Computed values

r2SCAN+U predicts that CoMnO3 [R-3] has a magnetic moment of 0.00 μB per atom. As measured, it has a saturation moment per atom of 0.144 μB (ilmenite, extrapolated to 0 K and infinite field). r2SCAN+rVV10 predicts that triclinic Na2Ni(C3H2O3N3)4·6H2O [P-1] has a magnetic moment of 0.00 μB per atom. r2SCAN+U predicts that hexagonal Sn5W8O22 [P6_3/m] has a magnetic moment of 0.00 μB per atom. DFT-r2SCAN predicts that orthorhombic Cu2SiTeS2 [Cmc2_1] has a magnetic moment of 0.00 μB per atom. DFT (LDA) predicts that rhombohedral CdAlAsSe [R3m] has a magnetic moment of 0.00 μB per atom. r2SCANh gives YBi16Sc15O48 [R3] a magnetic moment of 0.00 μB per atom. DFT-r2SCAN gives orthorhombic V2BC [Cmcm] a magnetic moment of 0.00 μB per atom. DFT-HSE06 predicts that orthorhombic Y2Se3 [Fddd] has a magnetic moment of 0.00 μB per atom.